| Compound | Symmetry | System | Method | Electronic density of states near the Fermi level (within about 0.4 eV) [states/eV per atom] |
|---|---|---|---|---|
| V$_{3}$Pd$_{4}$ | #191 | neutral vanadium-on-Pd antisite defect (14-fold site), 28-atom supercell | r²SCAN-L | 0.934 |
| Ta4InC2P | P-6m2 | Hf substituting for Ta (site 1 of 2), 1 in 16 | PBEsol | 0.365 |